MACE-MPA-0 (machine-learned potential) predicts that NaAlGe [F-43m] has a ΔH_f of -0.02 eV per atom.
PBEsol gives hexagonal ISbZn2 [No. 187] (at 0.5 GPa) (remark: without LO-TO splitting) a highest-frequency Γ mode without LO–TO splitting of 144 cm^-1.
PBEsol gives triclinic ordered HfSnSe0.5S3.5 [No. 1] a maximum distance from S to its first-shell neighbors of 2.843 Å.
PBE0 gives tetragonal O9SnSr3Ti2 [No. 123] a calculated minimum direct band gap of 4.440 eV.